Simulation summary

- a free-standing (111) film of 5 cation layers cut from polar orthorhombic (Pca21) HfO2, polar axis c, with 1 × (O replaced by 2 F) on each face per 45 Å² cell: r2SCAN+rVV10 (remark: not checked against measurements; includes the effect of the field from its faces' net charge) excess stress per surface in the direction of the 7.11 Å cell edge (positive values tensile) 2.22 N/m, excess in-plane normal force per unit width per face perpendicular to the 7.11 Å cell edge (positive in tension) 2.95 N/m, magnitude of the excess shear stress per face along the 7.11 Å cell edge 0.61 N/m